Calculated properties

HfO2 (P3121), +4.5% shear strain between [11-20] and [1-100]
functional: PBEsol
average distance from each atom to its closest neighbor: 1.935 Å
shortest O–neighbor distance in the first coordination shell: 1.930 Å
maximum first-shell bond length around oxygen: 1.943 Å